Simulation summary

langbeinite-type Cs₂Ni₂Mo₃O₁₂ by r²SCAN+U (remark: the magnetic order is undecided) → site magnetic moment (max.) 1.72 μB, μ_0M_s 0.00 T, min(E_non-FM) − EFM -1 meV per magnetic atom
CrVTe4 (Pnma) by r²SCAN+rVV10 → E_form -0.45 eV per atom
Zr₅GaBi₂ (#63) by r²SCAN+rVV10 → magnetic moment 0.00 Bohr magnetons per atom
GaNbO₂ (#2) by r2SCAN → calculated band gap 0.00 eV
Y2ZnNiSe5 (P1) by r²SCAN+rVV10 → magnetic moment 0.00 Bohr magnetons per atom
Mg3Al3N5 (R3m) by HSE06 → calculated band gap 2.80 eV
PtTi2O6 (P42/mnm) by r2SCAN → E_form -2.40 eV per atom
Bi₂FeO₅ (#1) by r2SCAN → E_form -1.28 eV per atom
Ag5PO4 (Pmn21) by r2SCAN → E_form -0.99 eV per atom
Fe₃Al₂ (#141) by r2SCAN → E_compound − E_competing phases 50 meV/atom, Fermi-level density of states 0.43 per eV per atom
Cr₃Fe₃Ge₂C (#38) by r2SCAN → density 7.44 g/cm^3, cohesive energy 4.29 eV per atom, Fermi-level density of states 0.606 per eV per atom
Lu₄FeCo₃C₄ (#131) by r2SCAN → E_form -0.39 eV per atom